DFT results

CNH2* → CNH* + H* on the Si-terminated C54-TiSi2(111) surface by harmonic transition-state theory on optB88-vdW//rev-vdW-DF2 (remark: the same calculation in rev-vdW-DF2 missed its lab check on barriers) => log₁₀ of the forward rate constant k_f (s⁻¹) at 200 °C 4.1, log₁₀ of the forward rate constant k_f (s⁻¹) at 300 °C 5.6, log₁₀ of the forward rate constant k_f (s⁻¹) at 400 °C 6.7